| compound | space group | case | functional | remark | result | experimental value |
|---|---|---|---|---|---|---|
| trigonal AgGaS2 | P3m1 | - | HSE06 | - | B0 78 GPa | AgGaS2 (I-42d): bulk modulus 60 GPa (isothermal, static compression) |
| Ag2In5 | I4/mmm | Cd substituting for In (site 2 of 3), 1 in 25 | r2SCAN | - | substitutional energy 0.0 eV | - |
| SrPdPb3 | Fmm2 | - | PBEsol | - | theoretical bandgap 0.0 eV | - |
| VMo4 | C2/m | (010) surface, 4.4 Å film | r2SCAN | - | theoretical bandgap 0.0 eV | - |
| CuSnBiSe3 | P21/m | - | PBEsol | doubtful | electron effective mass m* 0.23 m_e | - |
| tetragonal Ta5NbIn2 | I4/mmm | - | PBEsol+DMFT | - | maximum dynamically screened moment of a d shell in the paramagnetic state 0.052 μB; max. instantaneous d moment 1.669 μB; m*/m_band 1.009 | - |
| gamma-Ba4Ta2O9 | P63/m | point defect Mn_Ta, 1 in every 4 substituted | GW (G0W0 from r2SCAN) | - | theoretical gap between the highest occupied and lowest unoccupied levels 1.753 eV | - |
| monoclinic Pd4Cu3Sn2 | C2/m | - | r2SCAN | - | atomic volume 15 Å³/atom | - |
| MgCdZn3Te5 | R3m | (11-20) surface, 8.8 Å film | PBEsol | - | surface formation energy 0.3 J m⁻² | - |
| tetragonal UMn4P2 | P42/mnm | (001) slab, 7.1 Å thick | LDA | doubtful | D(E) averaged from about 0.2 eV below to about 0.2 eV above EF 1.595 states/eV per atom; spin polarisation of the electronic states near the Fermi level 20.70 %; largest atomic spin magnetic moment 1.506 μB | - |
| hexagonal CrRh5 | P-62m | (10-10) slab, 8.0 Å thick | HSE12s | - | D(E) averaged from about 0.2 eV below to about 0.2 eV above EF 0.659 states/eV per atom | - |
| monoclinic Bi4SSeTe4 | Cm | - | LDA | - | atomic volume 30 Å³/atom | - |
| hexagonal YZnGe | P63/mmc | point defect In_Zn, doped with 6.25% indium | PBEsol | - | D(E) averaged from about 0.4 eV below to about 0.4 eV above EF 0.264 states/eV per atom | - |
| orthorhombic CuGeO3 | - | - | r2SCAN+D3(BJ) | - | enthalpy of formation -1.4 eV atom⁻¹ | - |
| tetragonal Hf2Sn | I4/mmm | (001) slab, 9.6 Å thick | r2SCAN | - | vacuum work function 3.9 eV | - |
| cubic Na3N | Pm-3m | - | WC | - | D(E) averaged from about 0.4 eV below to about 0.4 eV above EF 0.660 states/eV per atom | - |
| cubic Na3NbSe4 | I-43m | (001) slab, 11.0 Å thick | r2SCAN | - | ionization potential (IP) 6.1 eV | - |
| Mo3VS5Se3 | P3m1 | neutral V-on-Mo antisite (site 2 of 3), 36-atom cell, from the pure elements | rVV10 | - | E_f 0.0 eV | - |
| B3 LiCl | - | point defect V_Cl[0], simulation box of 54 atoms | MS0 | - | net spin magnetization integrated over the cell 1 μB; largest atomic spin magnetic moment 0.011 μB | - |
| orthorhombic Li2SnO3 | Cmc21 | (100) slab, 15.1 Å thick | optB88-vdW | - | theoretical bandgap 2.5 eV | - |
| tetragonal Tl2ZnSnSe4 | I-42m | point defect Bi_Zn, 1 in every 4 substituted | PET-OMat-S (machine-learned potential) | - | substitutional energy 1.3 eV | - |
| monoclinic HfGeN2O | Cc | - | HSE06 | - | theoretical bandgap 4.8 eV | - |
| Pb3Sn2SeTe4 | Imm2 | (100) surface, 4.5 Å film | HISS | - | theoretical bandgap 1.5 eV | - |
| rhombohedral Zr2Ti4NbN7 | R-3m | point defect O_N (site 2 of 4), doped with 14.3% oxygen | HSE06 | - | D(E) averaged from about 0.4 eV below to about 0.4 eV above EF 0.332 states/eV per atom | - |